Computed values

| crystal | space group | case | functional | remark | result |
|---|---|---|---|---|---|
| alpha-quartz silica | P3₂21, no. 154 | Hf on the Si site neighboring Hf on the Si site, charge -1, spin 1/2, about C1 symmetry, nucleus: O with 1 Si at 1.59 Å and 1 Hf at 1.95 Å, 1.95 Å from the atom with the most spin | r2SCAN on HSE06 geometries | - | quadrupole coupling eQVzz/h of ¹⁷O -2.54 MHz; net spin on the atom (in its Voronoi cell) 0.019 electrons |
| orthorhombic titanium monosilicide | Pnma, no. 62 | vacancy-mediated Sn diffusion, replacing silicon, paired with a silicon vacancy, axes b < c < a, rich limits from the pure elements or spontaneous vacancy formation, competing compounds not considered | optB86b-vdW on r2SCAN geometries | the same calculation in r2SCAN missed its lab check; diffusion in real samples may be far faster | activation energy of diffusion with equilibrium vacancies (Ti-rich) 4.08 eV; activation energy of diffusion with equilibrium vacancies (Si-rich) 5.62 eV |
| N on O's site near the interface of amorphous HfO2 on amorphous InGaZn4O7 | - | 2.9 Å into the amorphous InGaZn4O7 from interface 2, at a site bonded to 1 Ga + 3 Zn | HISS | one site in one model; a metastable level in HSE06; the glass itself may hold the carrier; includes a wider rearrangement of the stack; not converged with the cell's size; its depth differs with its charge; the same calculation in HSE06 missed its lab check | transition level above valence band of amorphous InGaZn4O7 (+3/+2) 3.11 eV; transition level above valence band of amorphous InGaZn4O7 (+2/+1) 2.70 eV; transition level above valence band of amorphous InGaZn4O7 (+1/0) 2.67 eV |
| reaction HfHCp(NH)* → HfH(Cp)* + NH* on Hf/N-terminated HfN(100) | - | - | harmonic transition-state theory on optB88-vdW//rev-vdW-DF2 | the same calculation in rev-vdW-DF2 missed its lab check on barriers | log10 of the forward rate constant in s⁻¹ (200 °C) -11.3; log10 of the forward rate constant in s⁻¹ (300 °C) -7.1; log10 of the forward rate constant in s⁻¹ (400 °C) -4.1; log10 of the backward rate constant in s⁻¹ (300 °C, per site at unit coverages) 8.9 |
| Cu | Fm-3m | randomly placed Ti atoms on Cu sites, 2.9 per 100 lattice sites | PBEsol | - | typical distance from Ti to the nearest Ti 3.96 Å; typical distance from Ti to the nearest Cu 2.54 Å; typical distance from Cu to the nearest Cu 2.50 Å |
| zinc telluride | - | P on the Te site, q = -1, without phonon-carrier scattering | PBEsol (partly with r2SCAN force constants) + T-matrix and Boltzmann transport | the same calculation in r2SCAN missed its lab check on dopants that give free carriers; the defect's scattering is probably a little low | lattice thermal conductivity at 300 K (1e17 defects/cm³) 21.6 W/(m K); lattice thermal conductivity at 300 K (1e18 defects/cm³) 21.5 W/(m K); lattice thermal conductivity at 300 K (1e19 defects/cm³) 20.9 W/(m K); lattice thermal conductivity at 300 K (1e20 defects/cm³) 16.7 W/(m K); lattice thermal conductivity at 300 K (1e21 defects/cm³) 7.22 W/(m K) |
| Ga on W's site in amorphous W64B20N16 | - | mean over sites | r²SCAN | not checked against measurements; a learned potential made the glass | substitution energy (against bulk Ga and bulk W) 0.90 eV |
| layered hexagonal (held flat) GaN with Mg on 16.7% of the cation sites and Ti on 16.7% of the cation sites | - | clamped to the wurtzite phase's (0001) plane at 0% biaxial strain, one quasi-random Ga32Mg8Ti8N48 cell | r2SCAN+rVV10 | - | effective coordination number of Ga 3.2; mean bond length of Ga 1.863 Å; effective coordination number of Mg 3.6; mean bond length of Mg 1.980 Å; effective coordination number of Ti 3.7; mean bond length of Ti 1.897 Å |
| the reaction PtF6(g) + 3/2 Si2H6(g) → Pt(s) + 3 SiF2(g) + 9/2 H2(g) | - | - | RPBE//rev-vdW-DF2 | this method missed its lab check, putting depositions too far uphill | electronic reaction energy -11.41 eV; reaction free energy with each gas at 1 bar (200 °C) -14.82 eV; reaction free energy with each gas at 1 bar (300 °C) -15.46 eV; reaction free energy with each gas at 1 bar (400 °C) -16.11 eV |
| initially bare Si0.5Ge0.5(100), with buckled dimers (p(2×2)), after adsorbing 8.2 H per nm² | - | removal of one surface atom as SiH4(g), 1.23 nm² cell | rev-vdW-DF2//r2SCAN+rVV10 | not checked against measurements; a rebuilt layer, which a real surface needn't reach; an upper bound; one random arrangement of the alloy | removal energy (at the easiest site found, with any ligands taken from the surface) 3.30 eV |
| SiC (polytype 3C, space group F-43m, dopant Zn, C-site dopant occupancy 3.12%, concentration 1.5×10²¹ cm⁻³) | - | periodic dopants in the neutral charge state, lattice vectors of the r2SCAN-relaxed undoped host, spin-orbit effects omitted | TASK on r2SCAN geometries | not checked against measurements; the valence band edge is ill-defined | calculated mean energy of the minority-spin Zn p level in the gap (above the valence band edge) 1.87 eV; calculated bottom of the minority-spin Zn p level in the gap (above the valence band edge) 1.61 eV; calculated top of the minority-spin Zn p level in the gap (above the valence band edge) 2.16 eV; filling of the minority-spin Zn p level in the gap 51 %; share on Zn of the minority-spin Zn p level in the gap 29 % |
| pristine InP(110) | - | C atom (bonded to H, O and 2 C) of intact adsorbed iPrOH, coverage 0.68 × 10¹⁴ cm⁻² | HSE06 ΔSCF on r2SCAN+rVV10 geometries | not checked against measurements | core-level C 1s binding-energy shift (relative to C bonded to H, O and 2 C in gaseous iPrOH) -0.42 eV |
| reaction H2* + F* → HF* + H* on Al-terminated D023-ZrAl3(110) | - | - | RPBE//rev-vdW-DF2 | no saddle was found on the path | energy of the proposed path's top above the separately adsorbed reactants 1.53 eV |
| reconstructed variant of F-bearing amorphous Al₂O₃ | - | recoil ejection of O from the surface, O atom 2.28 Å below the topmost atom, with 2 O-Al bonds to the surface, recoil along the outward surface normal, 1.11 nm² cell, 0 K | r2SCAN molecular dynamics | not checked against measurements; a learned potential made the glass | threshold recoil energy 10.7 eV; ratio of the threshold recoil energy to the frozen-atom removal energy 1.16 |
| Mo(cyclo[CCHCHCHCH])Cp adsorbed on Mo/Si-terminated tetragonal MoSi2(110) | - | - | rev-vdW-DF2 | an adsorbate's ring lies on the surface, and has nearly left its metal | net Bader charge on the adsorbate -0.48 e; work function change on adsorption (one adsorbate per 1.61 nm²) -0.53 eV; highest harmonic wavenumber of the adsorbate 3156 cm-1 |
| 4H-silicon carbide | - | B on the C site neighboring S on the C site, energetically preferred configuration in each charge state | HSE06 | its two charges lie on unlike sites or axes; not checked against measurements | transition level above the valence band top at a hydrostatic volume change of -1.5% (+1/0) 2.874 eV; transition level above the valence band top at a hydrostatic volume change of +1.5% (+1/0) 2.842 eV; transition level above the valence band top at -2% biaxial strain in the (001) plane (+1/0) 2.805 eV; transition level above the valence band top at +2% biaxial strain in the (001) plane (+1/0) 2.696 eV; transition level above the valence band top at -1% strain under uniaxial stress along [100] in the most favourable orientation (+1/0) 2.788 eV; transition level above the valence band top at +1% strain under uniaxial stress along [100] in the most favourable orientation (+1/0) 2.801 eV |
| intermediate in the gas-phase exchange of ligands between NbF₅ and Ga(CH₃)₃ to give Nb(CH₃)F₄ and Ga(CH₃)₂F | - | spin singlet, original and newly formed bonds coexisting | r2SCAN-D4//ωB97X-D3(BJ) | not checked against measurements | enthalpy at 298 K relative to the separated reactants -53.2 kJ/mol |
| Ga on In's site beside a vacancy of Se in free-standing monolayer InSe | - | - | HSE06 | a charge is only barely stable | most stable charge with Fermi level in mid gap 0.00 e; highest stable charge 2 e; lowest stable charge -1 e |
| (001)-oriented silicon (2×1 surface, bare apart from the active site) | - | band of the Si-H stretch of SiH bonded to three Si (one mode per cell) at the reacting site before the step Br* + H* → HBr(g) (at the two atoms of one dimer (Si-Br and Si-H)), in-plane cell area of 2.4 nm² | r2SCAN+rVV10 | not checked against measurements | infrared intensity (per cell, field normal to the surface) 11 km/mol |
| the reaction SiH3Cl* → SiH2Cl* + H* on Si-terminated CoSi2(111) precovered with 3.6 CO per nm² | - | 1.12 nm² cell | RPBE//rev-vdW-DF2 | not checked against measurements | reaction energy (each species adsorbed separately) -0.17 eV |
| monoclinic gallium oxide | - | N on the O site neighboring an interstitial Li atom, charge +1, spin 1/2, on the O site with 3 Ga at a mean 1.87 Å, about C1 symmetry, nucleus: O with 3 Ga at 1.81 to 1.94 Å, 2.94 Å from the atom with the most spin | r2SCAN on HSE06 geometries | in a test radical the isotropic part was over 25% off the all-electron value | isotropic ¹⁷O hyperfine coupling a -5.84 MHz; axial ¹⁷O hyperfine coupling b (A∥ = a + 2b) -5.09 MHz |
| baddeleyite-type hafnium oxide | - | Lu on the Hf site neighboring an interstitial Li atom, charge +1, spin 1/2, about C1 symmetry, nucleus: O with 1 Li at 1.80 Å, 2 Hf at 2.05 to 2.16 Å and 1 Lu at 2.21 Å, 2.82 Å from the atom with the most spin | HSE06 | - | isotropic ¹⁷O hyperfine coupling a -9.74 MHz; axial ¹⁷O hyperfine coupling b (A∥ = a + 2b) -7.36 MHz; net spin on the atom (in its Voronoi cell) 0.041 electrons; net s spin on the atom (in its PAW sphere) 0.002 electrons; net p spin on the atom (in its PAW sphere) 0.037 electrons |
| single Cs atom on free-standing monolayer 1H-MoTe₂ with a single Mo vacancy | - | activated state for permeation through the membrane | r2SCAN+rVV10 | - | distance from the sheet's mid-plane 1.99 Å; Bader charge of Cs 0.70 e; Hirshfeld moment of Cs 0.14 μB; net spin moment 1 μB; shortest Cs-Te distance 3.10 Å; deformation energy of the sheet 3.52 eV |
| Cl substituting for Co at the coincidence interface of Si-terminated CoSi2(111) with N-terminated wurtzite AlN(000-1) | - | solute on the most open Co site, one per 1.10 nm², 9:13 cell match, 13.9° rotation, AlN strain 0.7% and 0.7% | r²SCAN | not checked against measurements; an idealized interface, with no sites tried inside the AlN; may depend strongly on the coverage; the solute relaxes over 1 Å off that site | segregation energy from a substitutional site in bulk CoSi2 (negative if bound) -0.94 eV |